Calculated properties

Crystal & Case & Theory & Remark & Length of the new O-Si bond in the product [Å] \\
\hline
Si3N4(0001) (beta phase) with surface concentrations of 6.0 × 10¹⁴ F/cm² and 6.0 × 10¹⁴ NH/cm² & ligand transfer F* + Hhfac → hfac* + HF, which hands hfac to a top Si atom (originally bonded to 3 N and 1 F), lateral cell area of 1.50 nm² & r2SCAN+rVV10 & the product has a lower form & 1.69 \\